Simulation summary

rhombohedral Cs₂TiCl₃Br₃ in R3m, (11-20) surface, 3.7 Å thick film | PBEsol | electron affinity: 4.5 eV
monoclinic Hg₃ZnSe₂Te₂ in Cm, (010) surface, 4.4 Å thick film | PBEsol | electron affinity: 3.8 eV
orthorhombic perovskite CdSnO₃, (001) surface, 11.0 Å thick film | PBEsol | electron affinity: 5.9 eV
Sc3In2N5, (100) film, about 9 Å thick ({211} on the underlying cubic axes), with Ga for the outermost Sc | PBE | electron affinity: 4.5 eV
rhombohedral MoSeTe in R3m, two-dimensional structure, number of layers: 2 | optB88-vdW (remark: doubtful) | electron affinity: 3.7 eV
Li2SbNbO6 in R-3, (11-20) surface, 5.1 Å film | PBEsol | electron affinity: 4.1 eV
RbInTe₂, film, in (101) orientation,, ~8 Å thick | TPSS | electron affinity: 3.1 eV
orthorhombic Ba₆SiGeI₄ in Fdd2, (010) surface, 7.1 Å thick film | HSE06@PBE | electron affinity: 1.8 eV